DFT results

With HISS, we obtain for a slab model of the (112̄0) surface of LaNiSi₂ (thickness t ≈ 8 Å (ordered-cell indices)) a calculated band gap of 0.00 eV.

Calculations on the (110) surface plane of RhNiAl₂ (Fm3̄m, No. 225) (thickness t = 16.6 Å) with HSE03+SOC yield a work function φ of 4.91 eV.

Calculations on the (100) surface plane of Si₂GeSn (Fmm2, No. 42) (12.1-Å-thick slab passivated with hydrogen) with DFT-LDA yield a calculated lowest direct bandgap of 1.036 eV.

Calculations on P substituting for Te in Ti2Te3 (R-3) (1 in 18) with r²SCAN yield a density of electronic states g(E) within roughly 0.4 eV on either side of the Fermi level of 0.709 states/eV per atom.